With r2SCAN, with a core hole, we obtain for Pt3Ni2 in C2/m (element: Ni) a mean E_B(Ni 2p3/2) with the core hole included of 851.77 eV and a range of Ni 2p3/2 core-level binding energies across sites of 0.00 eV.